1. Ir3Al in I4/mcm, at 5 GPa: SevenNet-l3i5 (machine-learned potential) V/N 14.0 Å3/atom
2. In5Pd in #123, -0.75% uniaxial strain along [110]: optB88-vdW average DOS within approximately ±0.2 eV of the Fermi level 0.382 states/eV per atom
3. IrO2 in #136: r²SCAN (remark: doubtful) ΔEf -0.94 eV/atom [experiment: formation enthalpy -242.7 kJ/mol (298.15 K)]
4. PtRu9 in #187, at 10 GPa: r²SCAN lattice parameter a 2.689 angstrom, c-axis lattice parameter 21.33 angstrom, density ρ 13.74 g/cc, mean nearest-neighbour distance 2.609 angstrom, minimum first-shell distance around Pt 2.689 angstrom, maximum first-shell Pt–neighbour separation r_max 2.744 angstrom
5. Ir3MoTi2Hf2 in #119: SCAN+rVV10 (remark: doubtful: the average over energy may be far from the value at the Fermi level itself, and can even change the other way) average DOS within approximately ±0.2 eV of the Fermi level 0.431 states/eV per atom
6. SnSi4 in I41/amd: HSE computed Eg^dir 0.782 eV, shear modulus (VRH average) 55.69 GPa, Young's modulus (Voigt–Reuss–Hill average) 136.6 GPa, elastic tensor component C11 165.2 GPa, elastic tensor component C12 29.19 GPa, elastic tensor component C13 54.47 GPa
7. In6GaAs6Sb in R3m, +3.6% biaxial strain in the (0001) plane: BEEF-vdW computed VBM–CBM gap 0.00 eV
8. Ag2RuO2F4 in #12: SevenNet-0 (machine-learned potential) V/N 17.4 Å3/atom
9. In3Ni4 in #139: GGA-PBEsol (remark: doubtful) average DOS within approximately ±0.2 eV of the Fermi level 0.704 states/eV per atom
10. Ni4Ru3FeNb4Mg4 in #215: GGA-PBEsol average DOS within approximately ±0.4 eV of the Fermi level 0.777 states/eV per atom
11. Cs2YbBrCl3 in Cmmm: GGA-PBEsol ΔEf -2.27 eV/atom
12. β-CuRbC2: rSCAN ΔEf 0.21 eV/atom
13. XeF2 in #139, at 4 GPa: B1WC computed VBM–CBM gap 3.90 eV
14. NbBiPb2O6 in #12: HSE computed Eg^dir 2.846 eV
15. GaNbTiC in #187: GGA-PBEsol elastic tensor component C33 287.5 GPa, elastic tensor component C44 131.6 GPa, VRH Poisson's ratio 0.232, aggregate compressional wave velocity VP 6.959 km s⁻¹, transverse wave speed cT in a polycrystalline solid 4.112 km s⁻¹, elastic Debye temperature θD 567.2 K
16. AuAg2Pd4 in #71: HSE V/N 16.0 Å3/atom
17. AuPt2Sc in #123: HSE (remark: doubtful: it includes the strain energy of another functional's geometry) ΔEf -1.06 eV/atom
18. Ag2CaC2O6 in #147: DFT-LDA (remark: doubtful) directionally averaged hole effective mass (harmonic mean) 2.117 m_e
19. C6H4INO in #4: HSE06+D3(BJ) computed Eg^dir 2.068 eV
20. B6NP5 in #25, -3% biaxial strain in the (001) plane: r²SCAN V/N 10.2 Å3/atom
21. UNaS4 in #166: SevenNet-l3i5 (machine-learned potential) (remark: without LO-TO splitting) ω_max(Γ) 321 1/cm
22. Sn3Br4I2 in #164, +2% biaxial strain in the (0001) plane, other dimensions held: rev-vdW-DF2 computed VBM–CBM gap 1.83 eV
23. C4H14Br2CoN2O6 in #14: GGA-PBEsol lowest zone-center optical phonon frequency (negative if imaginary) 41.75 1/cm
24. Sc2Te3 in Fddd, +2.4% shear strain between [100] and [001]: GGA-PBEsol strain energy per atom 1.546 meV/atom, shear stress τ 0.729 GPa